## Ti4Mo2Fe7 in R-3m, (01-18) surface
r²SCAN results
work function Φ: 3.72 eV

## lautite (CuAsS) in Pnma, (201) surface
r²SCAN results
work function Φ: 4.61 eV

## Nb2FeC in R-3m
GGA-PBEsol results
largest atomic magnetic moment: 1.91 Bohr magnetons
magnetisation μ0M: 0.00 T
magnitude of the spin polarization at the Fermi level: 0.00 %
energy gain of the FM state over the most stable alternative spin configuration: -20 meV per magnetic atom

## BaV3NS4 in Pmmn
HSE06 results
computed smallest direct band-gap energy Eg,dir: 1.12 eV
density: 4.21 g/cm^3

## 1T-vanadium disulfide
PBEsol+DMFT at 600 K with a fixed double counting, paramagnetic results
gap in the paramagnetic DMFT spectral function: 0.0 eV
DMFT mass renormalization: 1.46
γ per formula unit (DMFT): 10.5 mJ/(mol K²)
largest instantaneous local magnetic moment along one axis from DMFT: 1.84 Bohr magnetons
largest long-lived local moment along one axis in paramagnetic DMFT: 0.46 Bohr magnetons

## La3B2 in P4/mbm
r²SCAN results
largest atomic magnetic moment: 0.18 Bohr magnetons
magnetisation μ0M: 0.00 T
magnitude of the spin polarization at the Fermi level: 0.00 %
energy gain of the FM state over the most stable alternative spin configuration: -153 meV per magnetic atom

## Cd2AlAsS2 in R3m
HSE06 results
computed smallest direct band-gap energy Eg,dir: 2.02 eV

## chromium selenide bromide in F-43m
r2SCAN+rVV10 results
largest atomic magnetic moment: 2.96 Bohr magnetons
magnetisation μ0M: 0.00 T
energy gain of the FM state over the most stable alternative spin configuration: -3 meV per magnetic atom